Calculated properties

a 3-layer stack of BN in Ab Ca Ab stacking, sites lettered from the bottom, anions in capitals / optB86b-vdW (remark: not checked against measurements) / E_v vs. top-surface vacuum level -5.911 eV / conduction band edge E_c relative to the vacuum level on the upper side -1.501 eV
a parallel bilayer of WS2 in AbA BcB stacking, under a vertical pressure of 1 GPa, sites lettered from the bottom, anions in capitals / rev-vdW-DF2 (remark: not checked against measurements) / E_v vs. top-surface vacuum level -5.515 eV / conduction band edge E_c relative to the vacuum level on the upper side -4.174 eV
an SnS-type monolayer of SnSe, at -2% strain along the armchair axis with the other axis held, relaxed from a polar start / HSE06 on r2SCAN+rVV10 geometries (remark: not checked against measurements) / valence band maximum relative to the vacuum above (at 0.78 of the way from Γ to X) -4.649 eV / CB edge position (0.80 of the way from the zone centre to Y) vs. top vacuum level -3.095 eV
5-layer stack of WSe2 in AbA CaC BcB CaC AbA stacking, stacking listed bottom to top, anions in uppercase / HSE06 on r2SCAN+rVV10 geometries (remark: not checked against measurements) / VB edge position at Γ relative to E_vac on the upper side -5.294 eV / VBM weight on layer 1 from the bottom 8 % / VBM weight on layer 2 from the bottom 26 % / VBM weight on layer 3 from the bottom 32 % / VBM weight on layer 4 from the bottom 26 % / VBM weight on layer 5 from the bottom 8 %